[MACE-MPA-0 (machine-learned potential)] Mg3Hg3S4Te2 (P3m1, no. 156): mean atomic volume = 28.3 A^3/atom
[HSE06] MnGeCl4 (C2/m, no. 12): net magnetic moment μ = 0.83 Bohr magnetons per atom
[r2SCAN+rVV10] HfGeSi2O8 (P3, no. 143) (remark: doubtful: it includes the strain energy of another functional's geometry): enthalpy of formation = -2.83 eV per atom
[r²SCAN] Sc3O (P6_322, no. 182), +1% (0001) biaxial strain: electronic DOS in a window of about ±0.2 eV centered on the Fermi energy = 1.252 states/eV per atom, strain energy = 1.999 meV/atom, direction-averaged in-plane stress σ_ip (positive for tension) = 1.861 GPa